Simulation summary

[r²SCAN+rVV10] Fm-3m YP(100) on Pnma Sb2Se3(100): shortest distance across = 2.88 Å, interface dipole = -0.413 eV
[r²SCAN+rVV10] cubic Pd(111)/hexagonal AuSn(0001), coincidence cell 2: shortest distance across = 2.47 Å
[r²SCAN+rVV10] cubic Cu₃Au(100)/orthorhombic CdP₂(100): shortest distance across = 2.31 Å, interface dipole = 0.704 eV
[r²SCAN+rVV10] hexagonal Ti(0001)/trigonal AlPO₄(0001): shortest distance across = 2.14 Å, interface dipole = -0.647 eV
[r²SCAN+rVV10] cubic Nb(110)/tetragonal CuGaS₂(103), coincidence cell 4: shortest distance across = 2.39 Å, interface dipole = -0.921 eV
[r²SCAN+rVV10] cubic Pt(111)/cubic K₂Pt(111): shortest distance across = 2.70 Å, interface dipole = 4.15 eV
[r²SCAN+rVV10] hexagonal Mg(101̄1)/cubic CdS(110), coincidence cell 3: shortest distance across = 2.48 Å, interface dipole = -0.635 eV
[r²SCAN+rVV10] P-4m2 InGaP2(001) [zincblende (100)] on Fd-3m C(100): shortest distance across = 1.90 Å
[r²SCAN+rVV10] monoclinic Ni₃Sn₄(001)/orthorhombic Sc₂Te₃(001): shortest distance across = 2.53 Å, interface dipole = -0.197 eV
[r²SCAN+rVV10] orthorhombic V₃B₄(001)/rhombohedral Ba₃As₂O₈(0001): shortest distance across = 2.22 Å, interface dipole = 4.35 eV
[r²SCAN+rVV10] cubic LaMg(100)/cubic LiF(100): shortest distance across = 2.30 Å, interface dipole = 1.77 eV
[r²SCAN+rVV10] Fm-3m Cu(110) on P2/c ScNbO4(010), fit 4: shortest distance across = 1.98 Å, interface dipole = 0.745 eV
[r²SCAN+rVV10] tetragonal YSi₂(001)/monoclinic BiSe₂(100): shortest distance across = 2.26 Å, interface dipole = -0.635 eV
[r²SCAN+rVV10] hexagonal YSi₂(101̄0)/cubic BaO(100): shortest distance across = 1.84 Å, interface dipole = 3.64 eV
[r²SCAN+rVV10] hexagonal CrSb(101̄1)/hexagonal BN(0001), coincidence cell 2: shortest distance across = 2.33 Å, interface dipole = 0.845 eV
[r²SCAN+rVV10] Fm-3m Au(110) on R-3m KHoS2(10-14): shortest distance across = 2.44 Å, interface dipole = 1.76 eV
[r²SCAN+rVV10] cubic Ag(100)/tetragonal Rb₂HgO₂(001): shortest distance across = 3.84 Å, interface dipole = 1.44 eV
[r²SCAN+rVV10] Fm-3m VN(100) on I4/mmm Na4OI2(001): shortest distance across = 3.14 Å, interface dipole = 0.426 eV
[r²SCAN+rVV10] P42/n Zr3Si(110) on P2/c GdTaO4(001): shortest distance across = 2.14 Å, interface dipole = 0.169 eV
[r²SCAN+rVV10] hexagonal CrSb(101̄1)/tetragonal PdS(001): shortest distance across = 2.28 Å, interface dipole = -1.62 eV
[r²SCAN+rVV10] hexagonal Re(0001)/rhombohedral Ba₃P₂O₈(0001): shortest distance across = 2.64 Å, interface dipole = 4.07 eV
[r²SCAN+rVV10] tetragonal Mo₅Si₃(101)/cubic LaPt₂(111): shortest distance across = 2.43 Å
[r²SCAN+rVV10] hexagonal WC(101̄0)/hexagonal NaO(101̄0): shortest distance across = 1.39 Å, interface dipole = 2.49 eV
[r²SCAN+rVV10] cubic InTe(100)/tetragonal AlInP₂(100) [zincblende (110)]: shortest distance across = 2.51 Å, interface dipole = -0.419 eV